Computed values

With DFT (r2SCAN), we obtain for an In atom (bonded to 5 O; 2.57 Å from the defect) at interstitial H (charge -1; as a hydroxyl; nearest metals In at 2.5 Å, Zn at 2.6 Å, In at 2.6 Å, Ga at 2.8 Å and Zn at 2.8 Å) in amorphous phase of InGaZnO4 (3 K/ps quench) (remark: not checked against measurements; a learned potential made the glass; it may ionize in a larger cell; metals trap two of the electrons, and in HSE06 such forms are almost never as stable as charge +1; without the cell's charged background, about 0.2 eV higher per unit of positive charge; with the core hole its sign may differ) a ΔE_B(In 1s, initial state) with respect to the pristine-film In average of 0.26 eV and an initial-state ΔBE(In 1s) vs. the same atom without the defect of 0.49 eV.

Calculations on a gain peak (mostly the antisymmetric C-H stretch of CH3 bonded to Si) in the infrared difference spectrum (after less before, reacting groups only, field normal to the surface, 20 cm-1 line width) of the step Si-H* + SiMe3(NMe2) → Si-SiMe3* + HNMe2 on H-passivated Si(100)-2×1 surface made up of H–Si–Si–H dimers (1.2 nm² surface cell) with r2SCAN+rVV10 (remark: the product may have lower forms) yield an ω_harm of 3087 1/cm.

Calculations on the reaction SiH2N(CH3)2* → SiHN(CH3)2* + H* on Mo(111) with harmonic transition-state theory on RPBE//rev-vdW-DF2 yield a log10 of the forward rate constant in s⁻¹ at 200 °C of 11.2, a log10 of the forward rate constant in s⁻¹ at 300 °C of 11.5, a log10 of the forward rate constant in s⁻¹ at 400 °C of 11.8 and a log10 k_b (s⁻¹ per site, unit coverages) at 300 °C of 9.0.

With r2SCAN on r2SCAN+rVV10 geometries, we obtain for a surface O atom (bonded to H and Si, and to Al of the adsorbate; donating an H bond to O; 0.1 Å below the adsorbate-free surface's top heavy atom) beside intact adsorbed AlMe3 on α-quartz SiO2(0001) with 9.7 geminal silanols per nm² (coverage 0.70 per nm²) an initial-state Bader charge of O (no core hole) of -1.57 e and a Bader charge on core-ionised O, counting the hole's positive charge of -0.93 e.

Calculations on a free-standing (011) film of 8 cation layers cut from polar orthorhombic (Pca21) HfO2 (polar axis c, 1×2 cell, with 1 × (F⁻ added on the positive face and O replaced by F on the negative face) per 74 Å² cell) with r2SCAN+rVV10 (remark: not checked against measurements) yield an effective coordination number CN_eff for cation plane 7, starting from the surface with positive polarization charge of 6.5 and an effective coordination number CN_eff for cation plane 8, starting from the surface with positive polarization charge of 5.3.

Calculations on the exchange reaction RuCl2(CO)3(g) + Si2H6(g) → RuHCl(CO)3(g) + SiH3SiH2Cl(g) with transition-state theory with Eckart tunneling on PBE0-D3(BJ)//ωB97X-D3(BJ) (remark: not checked against measurements; overstated, as the saddle lies below the reactants) yield a log10 k at 100 °C (high-pressure limit, k in cm³ molecule⁻¹ s⁻¹) of -9.6, a log10 k at 200 °C (high-pressure limit, k in cm³ molecule⁻¹ s⁻¹) of -10.1, a log10 k at 300 °C (high-pressure limit, k in cm³ molecule⁻¹ s⁻¹) of -10.9 and a log10 k at 400 °C (high-pressure limit, k in cm³ molecule⁻¹ s⁻¹) of -11.6.

With harmonic transition-state theory on optB88-vdW//rev-vdW-DF2, we obtain for the elementary step CCHCCHC* + * → CHCCHC* + C* on Rh(111) (remark: the same calculation in rev-vdW-DF2 missed its lab check on barriers) a log10 of the forward rate constant in s⁻¹ at 200 °C of 1.0, a log10 of the forward rate constant in s⁻¹ at 300 °C of 3.2, a log10 of the forward rate constant in s⁻¹ at 400 °C of 4.7 and a log10 k_b (s⁻¹ per site, unit coverages) at 300 °C of 2.7.

With rev-vdW-DF2, we obtain for Ru on S's site in free-standing monolayer 2H-MoS2 a lowest-energy charge state for a mid-gap Fermi level of 0.00 e.

Calculations on an Al self-interstitial (Al(i)) in corundum (Al2O3) (charge +3, atom: O with 5 Al at 1.85 to 2.15 Å, 1.9 Å from the defect) with PBEsol ΔSCF on r2SCAN geometries (remark: such values missed their lab check) yield an O 1s BE shift vs. pristine crystal of 1.90 eV.

Calculations on an O atom (bonded to 1 In and 4 Zn at 1.91 to 2.31 Å) in amorphous In-Zn mixed oxide with a molar In-to-Zn ratio of 1:5 (quenched sample no. 2, free of defects) with LAK on r2SCAN geometries (remark: such values missed their lab check; a learned potential made the glass) yield a NQCC C_Q for ¹⁷O of 2.44 MHz.

Calculations on a surface N atom (bonded to 2 H and Si, and to Mg of the adsorbate; donating an H bond to N; 0.1 Å above the adsorbate-free surface's top heavy atom) beside intact adsorbed MgCp2 on β-Si3N4(0001) surface with 6.0 NH2 and 6.0 NH groups per nm² (surface coverage 0.67 nm⁻²) with PBEsol ΔSCF on r2SCAN+rVV10 geometries (remark: its lab check passed, but had no case like this; partly dissociated, with a bond stretched by over 18%) yield a N 1s binding energy (referenced to the vacuum level of the adsorbate-free surface, calibrated to one measured line) of 402.43 eV and a ΔBE(N 1s) vs. the substrate peak of 1.88 eV.

Calculations on one Sb atom on free-standing graphene with a Stone-Wales defect (adsorbed state, 72-atom supercell of the sheet) with r2SCAN+rVV10 yield a work function Φ from the vacuum level on the atom's side of 4.14 eV.

With harmonic transition-state theory on r2SCAN+rVV10//rev-vdW-DF2, we obtain for the reaction RuH(PF2)2* → RuH(PF2)* + PF2* on Ru(0001) (remark: the same calculation in rev-vdW-DF2 missed its lab check on barriers; an earlier saddle may be higher) a log10 of the forward rate constant in s⁻¹ at 200 °C of 7.5, a log10 of the forward rate constant in s⁻¹ at 300 °C of 8.3, a log10 of the forward rate constant in s⁻¹ at 400 °C of 8.9 and a log10 k_b (s⁻¹ per site, unit coverages) at 300 °C of 7.9.

With r2SCAN+rVV10, we obtain for the reaction Zr(NMe2)4 → C8H23N4Zr* + H* (by C-H scission; Zr(NMe2)4 = tetrakis(dimethylamido)zirconium) at a full inhibitor layer of (dimethylamino)trimethylsilane (bound by SiMe3(NMe2) → SiC5H14N* + ½ H2; 2.0 per nm²) on bare tungsten(110) (surface cell area 1.48 nm²) (remark: an unconfirmed saddle; the inhibitors move aside, over an unknown barrier) a reacting C-H distance at the transition state of 1.67 Å, a reacting H-W distance at the transition state of 2.25 Å and a reacting C-W distance at the transition state of 2.56 Å.

Calculations on a H substitutional on C (H(C)) in 4H-SiC (space group P6_3mc) (4H structure, H off-center at the quasicubic C site, 1×10²⁰ defects per cm³ in the +1 charge state, ignoring scattering by free carriers, averaged over crystal directions) with HSE06 (partly with r2SCAN force constants) + T-matrix and Boltzmann transport (remark: the same calculation in r2SCAN missed its lab check on dopants that give free carriers; the defect's scattering is probably a little low; from a small supercell, whose images affect the defect strongly; rough, as an atom is too loosely held to be harmonic) yield a κ_ph at T = 200 K of 168 W/mK, a κ_ph at T = 400 K of 100 W/mK and a κ_ph at T = 600 K of 76.2 W/mK.

Calculations on the ionizing electron–BH3(PH3) collision in the gas phase that yields the BH3 cation, a neutral PH3 fragment and 2 free electrons with B2GP-PLYP-D3(BJ)//ωB97X-D3(BJ) (remark: not checked against measurements) yield a thermochemical reaction threshold ΔE(0 K) of 12.76 eV.

Calculations on a Zn atom (bonded to 4 O at 1.89 to 2.17 Å) in amorphous In-Ga-Zn oxide (In:Ga:Zn = 1:3:6) (defect-free, quenched sample 4) with HSE06 on r2SCAN geometries (remark: such values missed their lab check; a learned potential made the glass) yield a ⁶⁷Zn quadrupolar coupling constant C_Q of 37.3 MHz.

Calculations on cubic Li2CdPb (space group Fm-3m) with RPBE + Boltzmann transport with electron-phonon scattering (remark: the same calculation in r2SCAN missed its lab check on Hall coefficients for a constant mean free path) yield a 295 K ordinary Hall coeff. (low field, − for electrons, + for holes) of 0.244 ×10⁻¹⁰ m³/C and a μ_Hall (T = 295 K, e-ph scattering only) of 1.3 cm²/Vs.

With transition-state theory on r2SCAN+rVV10, we obtain for aniline adsorbed on model Ru native oxide: disordered RuO2 overlayer on Ru(0001), 3.8 OH per nm² (1.57 nm² supercell, gas pressure 10 Pa) (remark: not checked against measurements; one patch of a glass that a learned potential made) a log10 of the equilibrium fractional coverage by the intact molecule at 250 °C, ignoring reactions of 0.0.